Calculated properties

r²SCAN ΔSCF on r²SCAN+rVV10 geometries run on pristine (-111) facet of m-HfO2, surface Hf atom (bonded to 6 O, and to C of the adsorbate; 0.9 Å below the adsorbate-free surface's top heavy atom; one of 2 alike) beside the adsorbed product of the step CCTBA → CO* + C11H10Co2O5* (CCTBA dissociates at its Co-C bond), coverage 0.76 per nm² (remark: its lab check passed, but had no case like this; the product may have lower forms; less sure for a transition metal in a compound) finished: initial-state part of the Hf 4f7/2 shift (relative to the substrate's own line) = -0.07 eV
r²SCAN ΔSCF on r²SCAN+rVV10 geometries run on Si0.5Ge0.5(100), with OH on each dimer's Si and H on its Ge, on alternate sides of the row, Hf atom (bonded to 4 N, and to O of the surface) of intact adsorbed Hf(NMe2)4, coverage 0.82 per nm² (remark: not checked against measurements; one random arrangement of the alloy; at best metastable, as a reacted form is lower; less sure for a transition metal in a compound) finished: initial-state part of the Hf 4f7/2 shift (relative to Hf bonded to 4 N in gaseous Hf(NMe2)4) = 1.00 eV
r²SCAN ΔSCF on r²SCAN+rVV10 geometries run on hydroxylated hexagonal La2O3(0001) with a surface OH concentration of 10.0 × 10¹⁴ cm⁻², Hf atom (in C9H24HfN3; bonded to 3 N, and to 2 O of the surface) of the adsorbed product of the step O-H* + Hf(NEtMe)4 → O-Hf(NEtMe)3* + HNEtMe, coverage 0.83 per nm² (remark: not checked against measurements; one of several forms of this termination; the surface is metastable, as it has a lower form; the product may have lower forms; less sure for a transition metal in a compound) finished: initial-state part of the Hf 4f7/2 shift (relative to Hf bonded to 4 N in gaseous Hf(NEtMe)4) = -0.62 eV